Computed values

monoclinic Zr₂V₂Si₃ [No. 12]
functional: N12
D(E) averaged from about 0.2 eV below to about 0.2 eV above EF: 0.595 states/eV per atom